## a-Sn19.4Ga7.8In4.2Si3.9O64.7
r2SCAN+rVV10 results
remark: a learned potential made the glass
density: 5.951 g/cm³
Young's modulus: 126 GPa
mean coordination of the cations: 5.38
mean bond length: 2.009 Å
formation energy: -1.93 eV/atom

## a-Ti20.3Zr7.6Bi6.5O65.6
r2SCAN+rVV10 results
remark: a learned potential made the glass
density: 5.332 g/cm³
Young's modulus: 98.9 GPa
mean coordination of the cations: 5.86
mean bond length: 2.060 Å
formation energy: -3.07 eV/atom

## a-GeS (atomic ratio Ge:S = 45:55)
r2SCAN+rVV10 results
remark: a learned potential made the glass
density: 3.409 g/cm³
Young's modulus: 29.6 GPa
mean coordination: 2.86
mean bond length: 2.324 Å
formation energy: -0.202 eV/atom

## a-La14.3Hf13.5Mg11.9O60.3
r2SCAN+rVV10 results
remark: a learned potential made the glass
density: 6.662 g/cm³
Young's modulus: 107 GPa
mean coordination of the cations: 5.90
mean bond length: 2.228 Å
formation energy: -3.51 eV/atom

## amorphous Sb16Ge13S71
r2SCAN+rVV10 results
remark: a learned potential made the glass
density: 3.164 g/cm³
Young's modulus: 16.9 GPa
mean coordination: 2.47
mean bond length: 2.317 Å
formation energy: -0.167 eV/atom

## amorphous As17Te45S38
r2SCAN+rVV10 results
remark: a learned potential made the glass
density: 4.457 g/cm³
Young's modulus: 17.3 GPa
mean coordination: 2.22
formation energy: 0.0590 eV/atom

## a-Sn20.3In7.1Si5Zn3.2O64.4
r2SCAN+rVV10 results
remark: a learned potential made the glass
density: 5.937 g/cm³
Young's modulus: 106 GPa
mean coordination of the cations: 5.44
mean bond length: 2.033 Å
formation energy: -1.90 eV/atom

## a-SnSeS (atomic ratio Sn:Se:S = 8:51:41)
r2SCAN+rVV10 results
remark: a learned potential made the glass
density: 3.563 g/cm³
Young's modulus: 12.5 GPa
mean coordination: 2.19
mean bond length: 2.319 Å
formation energy: 0.0163 eV/atom

## a-Ge27.3Hf6O66.7
r2SCAN+rVV10 results
remark: a learned potential made the glass
density: 4.773 g/cm³
Young's modulus: 60.5 GPa
mean coordination of the cations: 4.49
mean bond length: 1.837 Å
formation energy: -2.06 eV/atom

## a-GeTeSe (atomic ratio Ge:Te:Se = 14:71:15)
r2SCAN+rVV10 results
remark: a learned potential made the glass
density: 5.350 g/cm³
Young's modulus: 17.9 GPa
mean coordination: 2.40
mean bond length: 2.678 Å
formation energy: 0.0409 eV/atom

## a-Sn17.9Al6.7Si6.7In3.9O64.9
r2SCAN+rVV10 results
remark: a learned potential made the glass
density: 5.314 g/cm³
Young's modulus: 124 GPa
mean coordination of the cations: 5.32
mean bond length: 1.977 Å
formation energy: -2.20 eV/atom

## a-In28.6W7.1O64.3
r2SCAN+rVV10 results
remark: a learned potential made the glass
density: 6.841 g/cm³
Young's modulus: 85.9 GPa
mean coordination of the cations: 5.57
mean bond length: 2.098 Å
formation energy: -1.92 eV/atom

## amorphous Hf46Al44La5Si5 oxynitride with 5% N
r2SCAN+rVV10 results
remark: a learned potential made the glass
density: 6.656 g/cm³
Young's modulus: 139 GPa
mean coordination of the cations: 5.50
mean bond length: 2.014 Å
formation energy: -3.37 eV/atom

## a-Hf18.6Ti9.7Sr7.5O64.2
r2SCAN+rVV10 results
remark: a learned potential made the glass
density: 6.906 g/cm³
Young's modulus: 119 GPa
mean coordination of the cations: 6.32
mean bond length: 2.190 Å
formation energy: -3.58 eV/atom

## a-Si13.4Hf13La11.9O43.8N17.9
r2SCAN+rVV10 results
remark: a learned potential made the glass
density: 6.407 g/cm³
Young's modulus: 106 GPa
mean coordination of the cations: 5.56
mean bond length: 2.172 Å
formation energy: -2.90 eV/atom

## a-Si21.7La8.2Al5.7O64.3
a learned potential results
density: 3.303 g/cm³
number density: 67.80 atoms/nm³
mean coordination of the cations: 4.684

## amorphous La73Hf27 oxide
r2SCAN+rVV10 results
remark: a learned potential made the glass
density: 6.958 g/cm³
Young's modulus: 91.3 GPa
mean coordination of the cations: 6.44
mean bond length: 2.377 Å
formation energy: -3.72 eV/atom

## a-Al19Si9.9La9.1O62
a learned potential results
density: 3.709 g/cm³
number density: 73.28 atoms/nm³
mean coordination of the cations: 4.899

## CoNbSi amorphous alloy (atomic ratio Co:Nb:Si = 75:13:12)
r2SCAN results
remark: a learned potential made the glass
density: 8.373 g/cm³
mean coordination: 12.4
mean bond length: 2.561 Å
formation energy: -0.0353 eV/atom

## a-In21.6Sn10.6Al5.7O62.1
r2SCAN+rVV10 results
remark: a learned potential made the glass
density: 6.369 g/cm³
Young's modulus: 117 GPa
mean coordination of the cations: 5.57
mean bond length: 2.088 Å
formation energy: -1.97 eV/atom

## a-GeS (atomic ratio Ge:S = 37:63)
r2SCAN+rVV10 results
remark: a learned potential made the glass
density: 2.968 g/cm³
Young's modulus: 22.2 GPa
mean coordination: 2.71
mean bond length: 2.248 Å
formation energy: -0.275 eV/atom

## a-Al20Sc20O60
r2SCAN+rVV10 results
remark: a learned potential made the glass
density: 3.457 g/cm³
Young's modulus: 129 GPa
mean coordination of the cations: 5.14
mean bond length: 1.973 Å
formation energy: -3.51 eV/atom

## a-Sn19.2In6.6Ge6.3Al2.8O65.1
r2SCAN+rVV10 results
remark: a learned potential made the glass
density: 6.045 g/cm³
Young's modulus: 120 GPa
mean coordination of the cations: 5.51
mean bond length: 2.030 Å
formation energy: -1.84 eV/atom

## a-Si22.7Sr9.7P3.6O64
r2SCAN+rVV10 results
remark: a learned potential made the glass
density: 2.956 g/cm³
Young's modulus: 58.9 GPa
mean coordination of the cations: 4.81
mean bond length: 2.002 Å
formation energy: -3.04 eV/atom

## FeMoB amorphous alloy (atomic ratio Fe:Mo:B = 62:12:26)
r2SCAN results
remark: a learned potential made the glass
density: 7.618 g/cm³
mean coordination: 11.9
mean bond length: 2.476 Å
formation energy: 0.0396 eV/atom

## amorphous Ti75Te25 oxide
r2SCAN+rVV10 results
remark: a learned potential made the glass
density: 4.336 g/cm³
Young's modulus: 81.9 GPa
mean coordination of the cations: 5.14
mean bond length: 1.933 Å
formation energy: -2.74 eV/atom

## a-GaGeTeSe (atomic ratio Ga:Ge:Te:Se = 6:5:78:11)
r2SCAN+rVV10 results
remark: a learned potential made the glass
density: 5.503 g/cm³
Young's modulus: 20.7 GPa
mean coordination: 2.45
mean bond length: 2.727 Å
formation energy: 0.00873 eV/atom

## FeYB amorphous alloy (atomic ratio Fe:Y:B = 76:8:16)
r2SCAN results
remark: a learned potential made the glass
density: 6.917 g/cm³
mean coordination: 12.0
mean bond length: 2.576 Å
formation energy: 0.0479 eV/atom

## amorphous La47Ti30Hf15Lu8 oxide
r2SCAN+rVV10 results
remark: a learned potential made the glass
density: 6.341 g/cm³
Young's modulus: 106 GPa
mean coordination of the cations: 6.54
mean bond length: 2.287 Å
formation energy: -3.66 eV/atom

## amorphous In48Sn45Ga7 oxide
r2SCAN+rVV10 results
remark: a learned potential made the glass
density: 6.657 g/cm³
Young's modulus: 118 GPa
mean coordination of the cations: 5.70
mean bond length: 2.100 Å
formation energy: -1.78 eV/atom

## CoB amorphous alloy (atomic ratio Co:B = 87:13)
r2SCAN results
remark: a learned potential made the glass
density: 8.586 g/cm³
mean coordination: 12.4
mean bond length: 2.438 Å
formation energy: 0.0663 eV/atom

## amorphous Ge29Sb23Te41Se7
r2SCAN+rVV10 results
remark: a learned potential made the glass
density: 5.608 g/cm³
Young's modulus: 25.1 GPa
mean coordination: 2.92
mean bond length: 2.750 Å
formation energy: 0.0289 eV/atom